trigonal Nb3TiSi2Sn2 [P-3m1] (ordered P-3m1 structure with 20% unlike-atom pairs) was studied in SCAN (remark: doubtful: it includes the strain energy of another functional's geometry), where its total energy with respect to the P3m1-ordered phase equals 1.437 meV atom⁻¹.